DFT results

[HSE06] 2H-AlN, Cr_Al, charge +2, spin 1/2, about Cs symmetry, nucleus: N with 1 Cr at 1.80 Å and 3 Al at 1.97 to 1.99 Å, 1.8 Å from the atom with the most spin, mean of 2 alike: principal component of A(¹⁴N) with the smallest absolute value = 0.58 MHz, ¹⁴N A-tensor eigenvalue of intermediate magnitude = -6.82 MHz, largest-magnitude principal value of the ¹⁴N hyperfine tensor = -7.71 MHz, core-polarization contribution to the ¹⁴N isotropic hyperfine coupling constant = 1.64 MHz